crystal, space group, functional, optical dielectric constant, lowest optical phonon frequency at Γ [1/cm], max. Gamma-point phonon frequency (incl. LO/TO splitting) [1/cm]
Zr3TiNb4O12N4, P1, hybrid DFT (HSE06), 6.44, 82, 832
monoclinic NdWBO6, "P21, #4", r2SCANh, 3.67, 62, 1496